Computed values

Within r²SCAN, VW2MoSi8 (Pmmm) is found to have an energy of formation of -0.4 eV/atom.
Within GGA-PBEsol, Cd2Si2P3Bi (C2) is found to have an energy of formation of 0.0 eV/atom.
InGa3AsBi3 (Amm2) was studied in BEEF-vdW, where its energy of formation equals 0.0 eV/atom.
Within PET-OMAD-S (machine-learned potential), AgHg2GaTe4 (silver mercury gallium telluride) (I-42m) is found to have an energy of formation of -0.2 eV/atom.
Within DFT-LDA, Rh3Ga intermetallic (Pm-3m) is found to have an energy of formation of -0.3 eV/atom.
Within DFT-LDA, La2TiTe (R-3m) (remark: not the ground state; doubtful: it includes the strain energy of another functional's geometry) is found to have an energy of formation of -0.2 eV/atom.
Within PET-MAD-S 1.6+D3(BJ) (machine-learned potential), NaAgSe (sodium silver selenide) (Cmme) (remark: doubtful: it relaxed to a cell whose proportions differ from the given one's by over 8%) is found to have an energy of formation of -0.7 eV/atom.
CaZnSi2N4 (I-4) was studied in PET-OMAD-S+D3(BJ) (machine-learned potential), where its energy of formation equals -1.2 eV/atom.
Within DFT-LDA, Ba5Se4Te (Immm) (remark: doubtful: it includes the strain energy of another functional's geometry) is found to have an energy of formation of -2.0 eV/atom.
Within r²SCAN, Zn2GeO4 (Imma) is found to have an energy of formation of -1.7 eV/atom.
Within GGA-PBEsol, Mg2Zn2Se3Te (Pm) is found to have an energy of formation of -0.9 eV/atom.
SrYAl4 intermetallic (I-4m2) was studied in HSE, where its energy of formation equals -0.3 eV/atom.